First-principles data

compound  space group  method  lowest optical-branch frequency at the BZ center (negative for an imaginary mode) [cm^-1]
Mg₃TaN₃  Cmcm, no. 63  MACE-MPA-0 (machine-learned potential)  50.40